- silver tungsten selenide (Ag₂WSe₄), vanadium dopant on a tungsten site in a sheet, 1/4 substitution: HSE ionization potential (IP) 5.7 eV
- tin selenide (SnSe₅) [C2/m], 2D form, thickness of 2 layers: rVV10 ionization potential (IP) 6.0 eV
- CoCu2Al4 [R-3m], neutral O interstitial, 28-atom cell, from the pure elements: r²SCAN defect formation enthalpy ΔHf -2.9 eV
- ordered Cs₀.₅K₀.₅CaSb [P4mm]: HSE theoretical band gap 2.1 eV
- potassium copper bromide (K₂CuBr₃) [Pnma], neutral interstitial potassium (Kᵢ), relative to the pure elements, supercell of 48 atoms: optB88-vdW (remark: doubtful: it includes the strain energy of another functional's geometry) defect formation enthalpy ΔHf 0.9 eV
- yttrium aluminum silicide (Y₂Al₃Si₂) [C2/m], (001) face, slab thickness = 6.4 Å: r²SCAN work function φ 3.5 eV
- UNi2As2 [P4/nmm]: BEEF-vdW mean density of states in a window of roughly ±0.2 eV centred on EF 1.286 states/eV per atom, spin polarization near the Fermi level 66.00 %, max. atomic spin moment ms 2.238 μ_B
- FeAl intermetallic [Imma], (010) face, slab thickness = 8.0 Å: GGA-PBEsol magnetization M 1.0 μ_B/atom
- Nb3Ga2C [P4132]: PET-OMAD-S (machine-learned potential) compression modulus 180 GPa
- lanthanum gold silicide (LaAuSi) [P6̄m2], strontium dopant on a lanthanum site (Sr_La), 1/8 substitution: GGA-PBEsol mean density of states in a window of roughly ±0.4 eV centred on EF 0.662 states/eV per atom
- Zr₂Zn₃ intermetallic [Fdd2], (100) face, slab thickness = 9.3 Å: HSE mean density of states in a window of roughly ±0.2 eV centred on EF 0.865 states/eV per atom
- Ru5Rh [R32], neutral Rh vacancy, 24-atom cell, Ru-rich: GGA-PBEsol defect formation enthalpy ΔHf 3.0 eV